crystal, space group, theory, result, experiment
Ag2CdSnSe4, Pm, r2SCAN+rVV10, density 5.72 g/cm³; signed distance to the hull of all other phases (positive above) 65 meV per atom; atomisation energy per atom 3.07 eV atom⁻¹; Fermi-level density of states 0.05 per eV per atom, "Ag2CdSnSe4 (orthorhombic, Cmc21): density 5.821 g/cm³ (calculated from X-ray cell)"
tantalum triselenide, P21/m, r2SCAN+rVV10, density 7.94 g/cm³; signed distance to the hull of all other phases (positive above) -52 meV per atom; atomisation energy per atom 4.87 eV atom⁻¹; Fermi-level density of states 0.15 per eV per atom, -
Y2ZrCo2, Immm, r2SCAN, density 6.21 g/cm³; signed distance to the hull of all other phases (positive above) 101 meV per atom; atomisation energy per atom 4.75 eV atom⁻¹; Fermi-level density of states 0.84 per eV per atom, -
Nb4NiB, P4/mcc, r2SCAN, density 8.34 g/cm³; signed distance to the hull of all other phases (positive above) 55 meV per atom; atomisation energy per atom 6.40 eV atom⁻¹; Fermi-level density of states 0.53 per eV per atom, -
YCoW2O8, Pc, r2SCAN+U, density 7.47 g/cm³, -
BeIn2GeN4, Pmn21, r2SCAN+rVV10, density 6.32 g/cm³; signed distance to the hull of all other phases (positive above) 87 meV per atom; atomisation energy per atom 4.46 eV atom⁻¹, -
potassium tetrafluoropalladate(II), C2/m, r2SCAN+rVV10, density 3.72 g/cm³; signed distance to the hull of all other phases (positive above) -24 meV per atom; atomisation energy per atom 3.81 eV atom⁻¹, -
IrBe, Pm-3m, r2SCAN, density 15.48 g/cm³; signed distance to the hull of all other phases (positive above) -121 meV per atom; atomisation energy per atom 6.04 eV atom⁻¹; Fermi-level density of states 0.57 per eV per atom, -